formula & space group & method & result \\
\hline
C$_{12}$H$_{18}$Br$_{4}$ & No. 9 & r²SCAN with spin–orbit coupling & valence spin splitting 10 meV; valence spin splitting coefficient α 0.08 eV Å; conduction spin splitting 6 meV \\
K$_{2}$Sc$_{2}$NpSe$_{6}$ & No. 12 & r²SCAN+rVV10 & electron density of states mass 5.5 m_e; effective density of conduction states at 300 K 3.3e+20 per cm³; distance to the next conduction band of its spin 0.00 eV; hole mass 5.5 m_e; hole density of states mass 7.0 m_e; effective density of valence states at 300 K 4.7e+20 per cm³ \\
C$_{13}$H$_{15}$NO$_{5}$ & No. 2 & r²SCAN with spin–orbit coupling & r2SCAN gap with the coupling 2.69 eV \\
C$_{9}$H$_{11}$ClN$_{2}$O & No. 2 & r²SCAN+rVV10 & distance to the next valence band 0.73 eV \\
GdInCl$_{6}$ & No. 5 & r²SCAN+rVV10 & mean Bader charge (Gd) 2.11 e; mean Bader charge (In) 1.74 e; mean Bader charge (Cl) -0.64 e \\
Np$_{3}$CmO$_{8}$ & No. 166 & r²SCAN & volume 13 Å³ per atom \\
CeAuPb & No. 194 & r²SCAN & sizes of spin moments (with spin-orbit coupling, Ce) 1.09 μB \\
Li4RhH5 & I4/mmm & HSE06 & calculated band gap 0.0 eV \\
V2Ga3Al4 & C2/m & r²SCAN & plasma frequency 2.38 eV; rms Fermi velocity 3.03 ×10⁵ m/s; resistivity times mean free path 28.2 ×10⁻¹⁶ Ω m²; lowest plasma frequency 2.13 eV; highest plasma frequency 2.78 eV; resistivity times mean free path along best axis 21.4 ×10⁻¹⁶ Ω m² \\
Zn(N3)2 & P21/c & r²SCAN+rVV10 & bulk modulus 28 GPa \\
NiZn8 & I4/mmm & r²SCAN & mean Bader charge (Ni) -0.28 e; mean Bader charge (Zn) 0.04 e \\
Na$_{2}$UTeO$_{7}$ & No. 40 & r²SCAN & mean Bader charge (Na) 0.90 e; mean Bader charge (U) 3.06 e; mean Bader charge (Te) 3.49 e; mean Bader charge (O) -1.19 e \\
LaZn$_{3}$Ti$_{4}$O$_{12}$ & No. 204 & r²SCAN+U & field gradient Vzz (La) 0.00 ×10²¹ V/m²; field gradient Vzz (Zn) 15.3 ×10²¹ V/m²; field gradient's asymmetry (Zn) 0.10; quadrupole coupling size (Zn) 45.1 MHz; highest NQR line (Zn) 13.5 MHz; field gradient Vzz (Ti) -1.99 ×10²¹ V/m² \\
BaCoPaO$_{5}$ & No. 15 & r²SCAN+U & electron density of states mass 20 m_e; effective density of conduction states at 300 K 2.3e+21 per cm³; distance to the next conduction band of its spin 0.46 eV; hole mass 5.3 m_e; hole density of states mass 10 m_e; effective density of valence states at 300 K 8.5e+20 per cm³ \\
Ca$_{3}$Ni$_{6}$PtB$_{2}$ & No. 166 & r²SCAN & bulk modulus 123 GPa \\
Tutton salt Cs$_{2}$Mn(SO$_{4}$)$_{2}$·6H$_{2}$O & - & r²SCAN+U & mean Bader charge (Cs) 0.92 e; mean Bader charge (Mn) 1.62 e; mean Bader charge (H) 0.64 e; mean Bader charge (S) 4.06 e; mean Bader charge (O) -1.38 e \\